Calculated properties

According to MVS, MgAt2 (P-3m1) has a hole effective mass (harmonic mean over directions) of 0.712 m_e.
According to rVV10, SiH3F2NOS (P-1) (at 0.5 GPa) (remark: doubtful) has a hole effective mass (harmonic mean over directions) of 5.115 m_e.
According to HSE06, Lu2TaN3O (#71) has a min. optical phonon freq. at Γ (imag. as negative) of -266.6 1/cm.
At the PBEsol level, MnPt4Cd3 (#47) shows a density of states N(E) averaged over approximately EF ± 0.2 eV of 0.287 states/eV per atom, a degree of spin polarisation around EF of -9.02 %, a modulus of rigidity (Hill average) of 60.35 GPa, a modulus of elasticity (Hill average) of 162.2 GPa, a max. atomic spin moment ms of 3.984 μB and a polycrystalline Poisson's ratio ν (Hill average) of 0.344.
According to PBEsol0, C16H4Cl4N4 (#2) (+1% biaxial (010) strain at constant perpendicular cell length) has a calculated VBM–CBM gap of 2.95 eV.
According to PBEsol, AgCd2AlSe4 (#8) has a heat of formation of -0.52 eV per atom.
At the MACE-MPA-0 (machine-learned potential) level, ZrTa3C4 (C2/m) shows a heat of formation of -0.74 eV per atom.
According to HSE06, Ni2B3 (#194) has a density of states N(E) averaged over approximately EF ± 0.2 eV of 0.319 states/eV per atom.
At the PBEsol level, CsMg2Cd2As3 (#47) shows a bulk modulus of 30 GPa.
At the HSE06 level, ordered Sn0.5625Si0.4375 (#156) (P = 6 GPa) shows a density of states N(E) averaged over approximately EF ± 0.4 eV of 0.105 states/eV per atom.
According to vdW-DF2, PSeCl (#11) (at the lattice parameters of AsSeCl) has a median optical transition energy of 3.232 eV.
At the WC level, Cd2ZnS2Se (#156) (P = 3 GPa) shows a calculated VBM–CBM gap of 0.58 eV.
At the PET-OMat-S (machine-learned potential) level, TiTa4Fe5 (#123) shows a heat of formation of -0.21 eV per atom.
According to AM05, Pd4PtS (#12) has a density of states N(E) averaged over approximately EF ± 0.2 eV of 0.834 states/eV per atom.
At the SevenNet-l3i5 (machine-learned potential) level, K2PbZn2S4 (#12) shows a min. optical phonon freq. at Γ (imag. as negative) of 41.08 1/cm.
At the SG4 level, HfScCu2Si2 (#11) (ε_biax = -2.4% in the (100) plane) shows a density of states N(E) averaged over approximately EF ± 0.4 eV of 0.449 states/eV per atom.